First-principles data

Calculations on the (10-12) surface of BiFeIrO6 in P-31c (ending in O over O, O and O) with r²SCAN yield a local magnetic moment of the topmost Ir atoms of 0.24 Bohr magnetons and a local magnetic moment of the topmost Fe atoms of 3.63 Bohr magnetons.

Calculations on the (001) K$_2$OsCOBr$_5$ surface in Pnma, #62 (O termination above Br, C, Br, Br and 2 K) with r²SCAN+rVV10 yield a local magnetic moment of the topmost Os atoms of 0.43 Bohr magnetons.

Calculations on the (010) iron(II) molybdate surface in P2/c, #13 (2 O termination above Mo) with r²SCAN+U yield a local magnetic moment of the topmost Fe atoms of 3.35 Bohr magnetons.

With r²SCAN, we obtain for the (210) GdBiO$_4$ surface in P2$_1$/c, #14 (2 O (out of 3 O) termination above O, O, O, O (out of 3 O) and O) a local magnetic moment of the topmost Gd atoms of 6.83 Bohr magnetons.